Computed values

According to vdW-DF3-opt1, TaZn3(0001) surface (space group P63/mmc) (15.5 Å slab) (remark: doubtful: it includes the strain energy of another functional's geometry) has a surface energy γ of 2.05 J m⁻².

According to PET-MAD-S 1.6 (machine-learned potential), Ba2MgSn6(10-10) surface (space group P-3m1) (6.0 Å slab) has a surface energy γ of 0.40 J m⁻².

At the DFT-HSE06 level, AgZn2AlSe4(100) surface (space group I-42m) (5.8 Å slab) shows a surface energy γ of 0.55 J m⁻².

At the DFT-HSE06 level, Rh3GeBi2(100) surface (space group Cmc21) (11.6 Å slab) (remark: doubtful: it includes the strain energy of another functional's geometry) shows a surface energy γ of 0.83 J m⁻².